interstitial H near the interface of SiO2 on GaN(1-100), 5.7 Å into the GaN from interface 1, bonded to 1 Ga + 1 N at charge +1, bonded to 3 Ga at charge -1 | HSE06 hybrid DFT (remark: one site in one model; this method missed its lab check) | E(+1/-1) − EV, with EV of GaN: 2.77 eV | E_CBM(GaN) − ε(+1/-1): 0.44 eV | (+1/-1) charge transition level above the VBM of amorphous SiO2: 3.66 eV | thermodynamic transition level (+1/-1), energy below the conduction band minimum of amorphous SiO2: 3.81 eV
V_O near the Al2O3/GaN(0001) interface, 4.7 Å inside the a-Al2O3 layer, measured from interface 2 with the N-face (000-1) of GaN, site bonded to 3 Al atoms | r2SCAN meta-GGA (remark: one site in one model; one charge is only metastable; the same calculation in HSE06 missed its lab check) | E(+1/0) − EV, with EV of GaN: 2.37 eV
a Si dangling bond (backed by three N) near the interface of Si3N4 on the polar faces of GaN, 1.0 Å into the amorphous Si3N4 from interface 2, the N face, (000-1), of GaN against Si3N4 | HSE06 hybrid DFT (remark: one site in one model; one charge is only metastable; this method missed its lab check) | E(0/-1) − EV, with EV of GaN: 3.23 eV | E_CBM(GaN) − ε(0/-1): -0.02 eV | (0/-1) charge transition level above the VBM of amorphous Si3N4: 2.92 eV | thermodynamic transition level (0/-1), energy below the conduction band minimum of amorphous Si3N4: 1.52 eV
near-interface H interstitial at coherently strained Al0.25Ga0.75N on GaN(0001), 2.5 Å into the Al0.25Ga0.75N from interface 1, the Ga face, (0001), of GaN against Al0.25Ga0.75N, bonded to 1 N at charge +1, bonded to 3 Ga at charge -1 | TASK (remark: one site in one model; a metastable level in HSE06; the same calculation in HSE06 missed its lab check) | E(0/-1) − EV, with EV of GaN: 1.39 eV
Ga dangling bond (backed by three N) with added Cl near the interface of Al2SiO5 on GaN(0001), distance from interface 1 0.8 Å, within GaN, (0001) Ga-face in contact with Al2SiO5 | HSE06 hybrid DFT (remark: one site in one model; a lower structure may be missing; the passivant also bonds to other atoms; includes a wider rearrangement of the stack; this method missed its lab check) | E(+2/0) − EV, with EV of GaN: 0.60 eV